First-principles data

formula, space group, case, theory, low-frequency dielectric constant
Cs2NaInH6, Fm-3m, at 3 GPa, r²SCAN+D3(BJ)-ATM, 8.3